Simulation summary

At the TM level, PbCdSe2 (space group No. 156) (pressure: 4 GPa) shows a mean electron mass of 0.73 electron masses.
At the r2SCAN+D3(BJ) level, SnPtS4 (space group No. 164) shows a mean electron mass of 0.61 electron masses.
At the rVV10 level, beta-KrF2 (pressure: 2 GPa) (remark: doubtful) shows a mean electron mass of 0.86 electron masses.
According to r²SCAN, ordered In0.4Al0.6As0.8P0.2 (space group No. 119) has a mean electron mass of 0.12 electron masses.
At the PBEsol level, Rb2CaSe2O8 (space group No. 166) (-2.25% biaxial strain parallel to (0001)) shows a mean electron mass of 0.50 electron masses.
According to PBEsol, CaPdCl4 (space group No. 140) has a mean electron mass of 0.64 electron masses.
At the r²SCAN level, RbCuC2 (space group No. 131) shows a mean electron mass of 0.43 electron masses.
At the r²SCAN level, α-Zn2V2O7 (remark: doubtful) shows a mean electron mass of 2.71 electron masses.
According to HSE12+SOC, CsZn2I5 (space group No. 5) has a mean electron mass of 0.36 electron masses.
At the PBEsol level, CsNiIrCl6 (space group No. 149) (remark: doubtful) shows a mean electron mass of 5.23 electron masses.
According to LMBJ, ordered Cd0.5Zn0.5Se (space group No. 26) has a mean electron mass of 0.18 electron masses.
At the PBEsol level, ordered Ba0.5Sr0.5Zr0.5Ti0.5O3 (space group No. 216) (+4.5% strain applied along the [001] axis) shows a mean electron mass of 0.61 electron masses.